{"compound": "Pd4Mo", "space_group": "I4/m, #87", "method": "GGA-PBEsol", "remark": "without LO-TO splitting", "highest phonon wavenumber at q = 0 (without LO–TO splitting) [cm^-1]": 220}